Crystal & System & Method & Remark & Result \\
\hline
F⁻-induced scission of the Ge-H bond of GeH(GeH3)2-H (a Ge model cluster) in water & 2 further explicit waters, etchant at 1 mol/L, direct path with no adduct & PBE0-D3(BJ)/SMD//B3LYP-D4 & this method missed its lab check & Gibbs free energy of association of the separated reactants into the reactant complex at 25 °C 29.3 kJ/mol; activation free energy ΔG‡ for Ge–H scission with Ge–F bond formation and H transfer at 25 °C (referenced to infinitely separated reactants) 159.8 kJ/mol; ΔG_PC relative to isolated reactants (T = 25 °C) 53.8 kJ/mol \\
the aqueous cleavage of the Si-H bond of Si(OH)3-H by water & 3 further explicit waters, in pure water, associative path & ωB97M-V/SMD//B3LYP-D4 & this method missed its lab check & Gibbs free energy of association of the separated reactants into the reactant complex at 25 °C 10.2 kJ/mol; Gibbs free energy of the first transition state (Si-O bond formation and 2 H transfers) relative to the separated reactants at 25 °C 89.8 kJ/mol; Gibbs free energy of the intermediate (adduct) relative to the separated reactants at 25 °C 88.4 kJ/mol; free energy of the Si–H cleavage/H-transfer transition state TS2 at 25 °C relative to the reactants at infinite separation 105.9 kJ/mol; ΔG_PC relative to isolated reactants (T = 25 °C) -71.5 kJ/mol \\